Within r2SCAN+rVV10, IrSi3P3 (space group P1, No. 1) is found to have a volume of 16.6 Å³/atom.

Hg2Ge2O5 (space group C2, No. 5) was studied in r²SCAN, where its volume equals 17.3 Å³/atom.